Formula, Space group, Functional, Mean atomic volume [Å3/atom]
Y4P3, Pm-3m, r²SCAN, 25